| crystal | symmetry | case | method | result |
|---|---|---|---|---|
| Sn2La2O7 | Fd-3m, no. 227 | wavelength: 193, thickness: 1200, diameter: 40, bias: 3, gap: HSE06, bands: semilocal | HSE06, with r2SCAN's spin-orbit correction | computed band gap energy Eg of the photodiode material 4.39 eV |
| ThPt2S4 | I41/a, no. 88 | - | r2SCAN+D4 | cell volume per atom 20 Å^3/atom |